At the r2SCAN level, Pt5GeSb [P4/mmm] shows a formation energy of -0.3 eV atom⁻¹.

According to r2SCAN, ordered Mg0.25Zn0.75 [R-3m] has an average Bader charge of Mg of 1.57 e and an average Bader charge of Zn of -0.52 e.

According to r²SCAN+rVV10, RbAgZrCl6 [P-31c] has a computed smallest direct gap of 2.72 eV.

According to r2SCAN, Hf3GeP2 [Immm] has a real relative permittivity (n² − k²) at 633 nm of 5.1 and an ε″(633 nm) of 12.

At the r2SCAN level, YNi4In [F-43m] shows a V_zz at the Y nucleus of 0.00 ×10²¹ V/m², a V_zz at the Ni nucleus of -3.39 ×10²¹ V/m², a η of the EFG at Ni of 0.00, a size of the Ni NMR quadrupolar coupling C_Q of 13.3 MHz, a highest ν_NQR(Ni) of 6.64 MHz and a V_zz at the In nucleus of 0.00 ×10²¹ V/m².

At the r²SCAN with spin–orbit coupling level, NaLiBr2 [I-42d] shows a valence-band spin splitting of 0.00 meV and a conduction-band spin splitting Δ_c of 0.00 meV.

At the r2SCAN level, MnNi4 [I4/m] shows a size of the Ni NMR quadrupolar coupling C_Q of 9.43 MHz and a highest ν_NQR(Ni) of 4.74 MHz.

At the r²SCAN+U shifted to the HSE06 gap level, Mn2GaCr3O8 [R-3m] shows a direct absorption onset at α = 1 μm⁻¹ of 4.17 eV, a computed absorption onset relative to the band gap of 0.30 eV, a direct absorption onset at α = 10 μm⁻¹ of 4.70 eV, a direct absorption coefficient at 589 nm of 0.00 per μm and an ideal solar conversion efficiency of a 0.5 micron thick PV cell without phonon-assisted absorption of 0.0 %.

At the r²SCAN+U level, Cu2NiF6 [C2/c] shows a m_n* at 17° to the bc-plane normal of 3.1 m0, an electron m* (∥ b) of 4.7 m0 and an electron effective mass in a direction tilted 17 degrees from the c axis of 12 m0.

At the r2SCAN level, Fe8Co2Si [C2/m] shows a normalized volume derivative of the magnetic moment, (V/M)(dM/dV) of 0.60 and a hydrostatic bulk modulus of 180 GPa.

At the r2SCAN level, the 119Sn Mössbauer spectrum of Rb2Sn2Ge2O7 [P-3m1] shows a Sn isomer shift relative to CaSnO3 or SnO2 of 2.54 mm/s, a quadrupole splitting (QS) at the Sn site of 2.03 mm/s, a V_zz at the Sn nucleus of -24.5 ×10²¹ V/m² and a η of the EFG at Sn of 0.00.

According to r2SCAN, Ta3VFe2 [P4/mmm] has a density of electronic states at ε_F of 0.58 per eV per atom.

According to r2SCAN, V2NiCu [P4/mmm] has a wavelength at the reflectance minimum of 540 nm and a reflectance R(λ_dip) of 51 %.

At the r2SCAN level, Ca3LaSi8 [P-4m2] shows a stiffness coefficient c11 of 110 GPa, a stiffness coefficient c12 of 40.0 GPa, a stiffness coefficient c13 of 39.2 GPa, a stiffness coefficient c33 of 195 GPa, a stiffness coefficient c44 of 48.4 GPa and a stiffness coefficient c66 of 36.9 GPa.

At the r2SCAN level, AgBi2TeO8 [C2/m] shows a Te 5s PDOS per atom integrated over occupied states of 0.7, a Te 5s-band center vs. E_F (occupied states) of -10.55 eV, a Te 5p PDOS per atom integrated over occupied states of 1.3, a Te 5p-band center vs. E_F (occupied states) of -6.32 eV, an O 2p PDOS per atom integrated over occupied states of 5.0 and an O 2p-band center vs. E_F (occupied states) of -3.48 eV.

At the r²SCAN+rVV10 level, NiThI [C2/m] shows a shortest Ni–Ni distance of 2.37 Å, a shortest Ni–Th distance of 2.68 Å and a shortest Th–I distance of 3.33 Å.

At the r2SCAN level, La2Au4Ga3Al [P-4m2] shows a shortest Au–Ga distance of 2.53 Å, a shortest Au–Al distance of 2.60 Å and a shortest La–Ga distance of 3.37 Å.

According to r2SCAN, Pd2VAl [P4/mmm] has a Drude plasma energy ħΩ_p of 3.58 eV, a root-mean-square Fermi velocity of 3.85 ×10⁵ m/s, a resistivity–mean free path product (ρλ) of 16.2 ×10⁻¹⁶ Ω m², a minimum unscreened plasma frequency of 3.33 eV, a maximum plasma frequency of 4.05 eV and a ρλ product along the best axis of 15.6 ×10⁻¹⁶ Ω m².

According to r2SCAN, BaAl5 [P6/mmm] has an average Bader volume of Ba of 26.4 Å³ and an average Bader volume of Al of 20.8 Å³.

At the r2SCAN level, Ca2NiIrN2 [Pmmm] shows a size of the Ni NMR quadrupolar coupling C_Q of 4.76 MHz and a highest ν_NQR(Ni) of 2.47 MHz.

According to r²SCAN shifted to the HSE06 gap with spin–orbit coupling, Bi2Te3 [Fmm2] has a refractive index along the a axis at 589 nm of 3.85, a refractive index n_b at 589 nm of 4.99 and a RI at 589 nm (along c) of 4.18. In experiments on Bi2Te3 (phase not stated), the refractive index is 9.2 (single crystal, in the basal plane, over 8-14 um wavelength) and the refractive index is 9.2 (mean over infrared transmission region).

According to HSE06, CaCoF4 [Cmmm] has a computed smallest direct gap of 5.24 eV.

According to r²SCAN+rVV10, Te [R-3m] has an average Bader volume of Te of 31.9 Å³.

At the r2SCAN level, MnS2 [Fd-3m] shows a V_zz at the Mn nucleus of -0.59 ×10²¹ V/m², a η of the EFG at Mn of 0.00, a size of the Mn NMR quadrupolar coupling C_Q of 4.73 MHz, a highest ν_NQR(Mn) of 1.42 MHz, a V_zz at the S nucleus of -2.28 ×10²¹ V/m² and a η of the EFG at S of 0.00.